Computed values

1. IrPtSi2 in Pmn21, (100) surface, 7.1 Å film: DFT-LDA specific surface energy 2.28 J/m^2
2. MgHf2O5 (001) surface in Cmcm, thickness t = 15.5 Å: r2SCAN meta-GGA theoretical minimum direct energy gap 4.426 eV
3. PdCoOSe (11-20) surface in R3m, thickness t = 9.5 Å: DFT (PBE) E_vac − E_F 5.00 eV
4. ZrWN2 (11-20) surface in P-6m2, thickness t = 5.5 Å: DFT (PBEsol) theoretical bandgap energy 0.00 eV
5. ScGe2InTe5 in P3m1, Sb substituting for Te (site 1 of 5), dopant: Sb, 20%: rev-vdW-DF2 (remark: doubtful: the average over energy may be far from the value at the Fermi level itself, and can even change the other way) D(E) averaged from about 0.4 eV below to about 0.4 eV above E_F 0.393 states/eV per atom
6. Sn2Si2GeC3 in Cm: PET-MAD-S 1.6 (machine-learned potential) Voigt–Reuss–Hill shear modulus 47.39 GPa, E_VRH 122.9 GPa, highest Gamma-point phonon wavenumber of the calculated cell 855.1 cm-1
7. ordered SnS1.75Se0.25 in Pm, neutral S vacancy (site 4 of 7), supercell size: 24 atoms, reference: pure elements: PBE+D3(BJ) formation energy E_f 1.75 eV
8. BiSb3Se2Te4, neutral Sb on the Se site (next to 1 Bi and 5 Sb) in a sheet, supercell size: 20 atoms: DFT (PBEsol) E_vac − E_F 4.89 eV
9. Sc2AlN3, slab cut parallel to the (10-10) plane, film thickness ~8 Å, {211}-oriented with respect to the parent cubic axes, Ga in place of the outermost Sc: DFT (PBE) average nearest-neighbor distance ⟨d_NN⟩ 1.965 angstrom, thickness between the outermost atoms 6.725 angstrom, distance from a substituted site to the nearest host atom in the film 1.903 angstrom
10. rhombohedral antimony (0001) surface in R-3m, thickness t = 7.4 Å: PBE+D4 theoretical bandgap energy 0.00 eV; vs measured: bulk Sb (amorphous): band gap = 0.1 eV
11. Fe2Co2PtNi (010) surface in Amm2, thickness t = 3.6 Å: DFT (PBEsol) E_vac − E_F 4.86 eV
12. ordered AlP0.2As0.8 in R3m: PBE+D3 (remark: doubtful: it includes the strain energy of another functional's geometry) formation energy -0.53 eV/atom
13. TaRuNiAl in P4mm, (110) surface, 8.4 Å film: WC (remark: doubtful: it includes the strain energy of another functional's geometry) specific surface energy 2.11 J/m^2
14. epsilon-FeSi-type nickel monosilicide (110) surface, thickness t = 9.5 Å: r2SCAN meta-GGA E_vac − E_F 4.82 eV; vs measured: NiSi (Pnma): work function = 4.82 eV
15. ordered CoGe0.5Si0.5 (100) surface in P2_1, thickness t = 9.1 Å: DFT (PBE) specific surface energy 1.43 J/m^2
16. SbAsI6 in R3: DFT-LDA (remark: doubtful: it includes the strain energy of another functional's geometry) formation energy -0.64 eV/atom
17. HgS in P3221, Bi substituting for S, 1 in 12: HSE06@PBE (remark: doubtful) theoretical maximum bandgap in the neighbourhood of the Fermi energy 0.816 eV; vs measured: undoped HgS (hexagonal, P3121): band gap = 2.0 eV (300 K)
18. Mo3B2 in P4/mbm, (100) surface, 12.0 Å film: DFT (PBE) D(E) averaged from about 0.2 eV below to about 0.2 eV above E_F 0.557 states/eV per atom
19. GaAlNAs in P3m1, (11-20) surface, 5.3 Å film: DFT (PBEsol) average nearest-neighbor distance ⟨d_NN⟩ 2.016 angstrom, z_max − z_min of the slab's atomic positions 4.539 angstrom, smallest interatomic separation 1.829 angstrom
20. W2SeTe3 in Pm, Nb substituting for W (site 2 of 4), 6.25% Nb: r2SCAN+D3(BJ) lattice parameter a 6.280 angstrom, cell parameter along the b axis 3.415 angstrom, c 14.02 angstrom, average distance from the dopant site to its 8 nearest neighbors 2.818 angstrom, ΔV/V (per-atom volumes) 0.350 %
21. ordered Na0.5Li0.5LaTi2O6 in I4/mmm: MACE-MPA-0 (machine-learned potential) cell volume per atom 11.9 A^3/atom
22. ordered Ti2In0.5Al0.5C in P-6m2: DFT (PBE) D(E) averaged from about 0.4 eV below to about 0.4 eV above E_F 0.372 states/eV per atom
23. BiRuO3 in R3c, Pb substituting for Bi, 1/6 substitution: DFT (PBEsol) ΔE_sub -0.05 eV
24. MnPt2Ni9 in P2/m, neutral Ni vacancy (site 1 of 4), supercell size: 24 atoms, reference: pure elements: SevenNet-l3i5 (machine-learned potential) formation energy E_f 1.10 eV